VCoSi (space group F-43m), (110)-oriented surface, 15.3 Å thin film
functional: PBE
average nearest-neighbor distance ⟨d_NN⟩: 2.306 Å
geometric slab thickness excluding atomic radii: 13.33 Å
smallest interatomic separation: 2.250 Å

Pt2Si (space group P-62m), (10-10) surface, 16.9 Å film
functional: r2SCAN
average nearest-neighbor distance ⟨d_NN⟩: 2.409 Å
geometric slab thickness excluding atomic radii: 15.14 Å
smallest interatomic separation: 2.290 Å

Ni₃Sn₄ (space group C2/m), (001)-oriented surface, 5.0 Å thin film
functional: PBEsol
average nearest-neighbor distance ⟨d_NN⟩: 2.529 Å
geometric slab thickness excluding atomic radii: 2.965 Å
smallest interatomic separation: 2.510 Å

Pt₅PdSi₃ (space group C2), (100)-oriented surface, 12.3 Å thin film
functional: PBE
average nearest-neighbor distance ⟨d_NN⟩: 2.440 Å
geometric slab thickness excluding atomic radii: 10.21 Å
smallest interatomic separation: 2.395 Å

Ru₂Pt (space group Immm), (001)-oriented surface, 8.2 Å thin film
functional: PBEsol
average nearest-neighbor distance ⟨d_NN⟩: 2.590 Å
geometric slab thickness excluding atomic radii: 6.478 Å
smallest interatomic separation: 2.582 Å

CeAuSb₂ (space group P4/nmm), (100)-oriented surface, 6.6 Å thin film
functional: PBEsol
average nearest-neighbor distance ⟨d_NN⟩: 2.922 Å
geometric slab thickness excluding atomic radii: 4.900 Å
smallest interatomic separation: 2.738 Å

TiVCo₂Si₂ (space group P2₁/m), (010)-oriented surface, 3.6 Å thin film
functional: LDA
average nearest-neighbor distance ⟨d_NN⟩: 2.259 Å
geometric slab thickness excluding atomic radii: 2.027 Å
smallest interatomic separation: 2.186 Å

Pb₃SeTe₂ (space group P-3m1), (10-10)-oriented surface, 11.6 Å thin film
functional: PBEsol
average nearest-neighbor distance ⟨d_NN⟩: 3.002 Å
geometric slab thickness excluding atomic radii: 10.51 Å
smallest interatomic separation: 2.858 Å

TaNbN₂ (space group Imm2), (100)-oriented surface, 4.4 Å thin film
functional: PBE
average nearest-neighbor distance ⟨d_NN⟩: 2.109 Å
geometric slab thickness excluding atomic radii: 2.822 Å
smallest interatomic separation: 2.049 Å

TaNb2WO8 (space group Cmm2), (010) surface, 7.0 Å film
functional: PBEsol
average nearest-neighbor distance ⟨d_NN⟩: 1.933 Å
geometric slab thickness excluding atomic radii: 7.106 Å
smallest interatomic separation: 1.852 Å

MgZnSSe (space group P3m1), (11-20)-oriented surface, 4.0 Å thin film
functional: r2SCAN
average nearest-neighbor distance ⟨d_NN⟩: 2.336 Å
geometric slab thickness excluding atomic radii: 2.649 Å
smallest interatomic separation: 2.254 Å

LiAlO2 (space group P41212), (001) surface, 4.7 Å film
functional: PBEsol
average nearest-neighbor distance ⟨d_NN⟩: 1.736 Å
geometric slab thickness excluding atomic radii: 3.365 Å
smallest interatomic separation: 1.672 Å

YNiC2 (space group Amm2), (010) surface, 6.7 Å film
functional: r2SCAN
average nearest-neighbor distance ⟨d_NN⟩: 1.794 Å
geometric slab thickness excluding atomic radii: 5.687 Å
smallest interatomic separation: 1.327 Å

L11 PtCu (space group R-3m), (10-10)-oriented surface, 4.7 Å thin film
functional: PBEsol
average nearest-neighbor distance ⟨d_NN⟩: 2.524 Å
geometric slab thickness excluding atomic radii: 3.626 Å
smallest interatomic separation: 2.475 Å

VSnSe₄ (space group C2/m), two-dimensional crystal, 2 monolayers
functional: PBE+D3(BJ)
average nearest-neighbor distance ⟨d_NN⟩: 2.529 Å
thickness d from the bottommost to the topmost atom: 8.986 Å
average interlayer spacing: 5.808 Å

Al₄InGaSe₆, two-dimensional crystal
functional: r2SCAN
average nearest-neighbor distance ⟨d_NN⟩: 2.452 Å
thickness d from the bottommost to the topmost atom: 5.084 Å
cell parameter a: 3.798 Å
lattice parameter b: 19.76 Å
mean In–neighbor distance (4 nearest neighbors): 2.654 Å
mean Al–neighbor distance (4 nearest neighbors): 2.476 Å

Ni₄As₃Bi (space group Imm2), (100)-oriented surface, 3.7 Å thin film
functional: PBEsol
average nearest-neighbor distance ⟨d_NN⟩: 2.313 Å
geometric slab thickness excluding atomic radii: 2.546 Å
smallest interatomic separation: 2.271 Å

ferruccite (NaBF4) (space group Cmcm), (001) surface, 6.9 Å film
functional: r2SCAN
average nearest-neighbor distance ⟨d_NN⟩: 1.545 Å
geometric slab thickness excluding atomic radii: 5.625 Å
smallest interatomic separation: 1.389 Å

Ga₂AlSbAs₂ (space group Imm2), (100)-oriented surface, 8.3 Å thin film
functional: PBEsol
average nearest-neighbor distance ⟨d_NN⟩: 2.486 Å
geometric slab thickness excluding atomic radii: 6.829 Å
smallest interatomic separation: 2.434 Å

TiAlO₃ (space group R3c), (11-20)-oriented surface, 7.4 Å thin film
functional: PBEsol
average nearest-neighbor distance ⟨d_NN⟩: 1.859 Å
geometric slab thickness excluding atomic radii: 6.698 Å
smallest interatomic separation: 1.788 Å

InGaSe2 (space group P-3m1), sheet, 4 layers
functional: PBE+D3(BJ)
average nearest-neighbor distance ⟨d_NN⟩: 2.572 Å
thickness d from the bottommost to the topmost atom: 29.80 Å
average interlayer spacing: 8.187 Å

Tl3InGa2C3 (space group P-62m), (10-10) surface, 10.7 Å film
functional: PBEsol
average nearest-neighbor distance ⟨d_NN⟩: 2.320 Å
geometric slab thickness excluding atomic radii: 10.89 Å
smallest interatomic separation: 1.919 Å

FeNiB₂ (space group P2₁/m), (010)-oriented surface, 4.5 Å thin film
functional: PBEsol
remark: doubtful
average nearest-neighbor distance ⟨d_NN⟩: 1.921 Å
geometric slab thickness excluding atomic radii: 2.915 Å
smallest interatomic separation: 1.767 Å

Cs₂TiCl₃Br₃ (space group R3m), (11-20)-oriented surface, 3.7 Å thin film
functional: PBEsol
average nearest-neighbor distance ⟨d_NN⟩: 2.630 Å
geometric slab thickness excluding atomic radii: 3.592 Å
smallest interatomic separation: 2.326 Å